DFT (PBEsol) gives Hf2Ni (I4/mcm) a density of states within about 0.2 eV of the Fermi level of 1.026 states/eV per atom. HSE06 hybrid DFT predicts that the (100) surface of Ti4Mo (I4/m) (3.6 Å film) has a density of states within about 0.2 eV of the Fermi level of 1.050 states/eV per atom. HSE06 hybrid DFT predicts that a (110) slab of MgZrPd2 (about 9 Å thick) (remark: doubtful) has a density of states within about 0.2 eV of the Fermi level of 0.542 states/eV per atom. r2SCAN meta-GGA gives the ZrNb3C3 (11-20) surface (R3m) (6.3 Å film) a density of states within about 0.2 eV of the Fermi level of 0.708 states/eV per atom. HSE06 hybrid DFT gives the TaCo3 (1 0 0) surface (I4/mmm) (3.6 Å film) a density of states within about 0.2 eV of the Fermi level of 0.318 states/eV per atom, a spin polarisation near the Fermi level of 29.97 % and a largest spin moment on one atom of 1.836 μB. mTASK gives a sheet of WReSe4 (Pmmn) (2 layers) a density of states within about 0.2 eV of the Fermi level of 0.415 states/eV per atom. mBEEF predicts that the Ca3Mg2In3 (1 0 0) surface (Immm) (11.7 Å film) has a density of states within about 0.2 eV of the Fermi level of 0.587 states/eV per atom. vdW-DF-cx predicts that the Ti5VIr6 (0 0 1) surface (Immm) (12.1 Å film) has a density of states within about 0.2 eV of the Fermi level of 0.966 states/eV per atom, a spin polarisation near the Fermi level of -9.89 % and a largest spin moment on one atom of 0.917 μB. HISS predicts that the YGeS (1 0 0) surface (I4/mmm) (3.7 Å film) has a density of states within about 0.2 eV of the Fermi level of 0.474 states/eV per atom. HISS gives the (001) surface of Nb4SbSe8 (F-43m) (15.8 Å film) a density of states within about 0.2 eV of the Fermi level of 0.249 states/eV per atom. optB86b-vdW predicts that the ScMnGe (0 0 1) surface (P4/nmm) (6.7 Å film) has a density of states within about 0.2 eV of the Fermi level of 0.340 states/eV per atom, a spin polarisation near the Fermi level of -86.15 % and a largest spin moment on one atom of 1.961 μB. HSE06 hybrid DFT predicts that the Sc3FeGa3Sn2 (10-10) surface (P-62m) (6.0 Å film) has a density of states within about 0.2 eV of the Fermi level of 0.373 states/eV per atom. r2SCAN meta-GGA predicts that the Sr3Cu2In4 (1 1 0) surface (C2/m) (4.3 Å film) has a density of states within about 0.2 eV of the Fermi level of 0.379 states/eV per atom. DFT-LDA gives the (010) surface of FeIr5 (Cm) (4.1 Å film) a density of states within about 0.2 eV of the Fermi level of 1.514 states/eV per atom, a spin polarisation near the Fermi level of -0.48 % and a largest spin moment on one atom of 2.920 μB. HSE06 hybrid DFT gives the HfCo2Al5 (1 0 0) surface (I4/mmm) (3.9 Å film) a density of states within about 0.2 eV of the Fermi level of 0.692 states/eV per atom. BEEF-vdW gives the Pd3In2As (1 0 0) surface (Cmc21) (17.4 Å film) (remark: doubtful: the cells may differ in a second way, such as a distortion that only some of them made, so their differences needn't come from the stated change) a density of states within about 0.2 eV of the Fermi level of 0.420 states/eV per atom. DFT (PBEsol) predicts that the WSi (0 0 1) surface (P4/nmm) (11.2 Å film) has a density of states within about 0.2 eV of the Fermi level of 0.822 states/eV per atom. vdW-DF-cx predicts that VPd5 (Cmmm) has a density of states within about 0.2 eV of the Fermi level of 1.013 states/eV per atom, a spin polarisation near the Fermi level of 41.28 % and a largest spin moment on one atom of 0.988 μB. DFT-LDA gives the YSc5S6 (0 1 0) surface (C2/m) (16.5 Å film) a density of states within about 0.2 eV of the Fermi level of 0.489 states/eV per atom. r2SCAN+SOC predicts that the (001) surface of Ti3MoIr (Cmcm) (4.4 Å film) has a density of states within about 0.2 eV of the Fermi level of 0.833 states/eV per atom. DFT (PBEsol) predicts that the Ca3Ag2Zn (1 0 0) surface (Cmmm) (12.8 Å film) has a density of states within about 0.2 eV of the Fermi level of 0.831 states/eV per atom. TASK predicts that the D019 Co3Pt (0001) surface (6.1 Å film) (remark: doubtful) has a density of states within about 0.2 eV of the Fermi level of 0.638 states/eV per atom and a spin polarisation near the Fermi level of -70.20 %. DFT (PBEsol) predicts that the EuHg3 (0001) surface (P63/mmc) (10.1 Å film) (remark: not the ground state; doubtful) has a density of states within about 0.2 eV of the Fermi level of 0.945 states/eV per atom. DFT (PBEsol) predicts that the V5CoPt4 (1 1 0) surface (P4/mmm) (5.6 Å film) has a density of states within about 0.2 eV of the Fermi level of 1.138 states/eV per atom.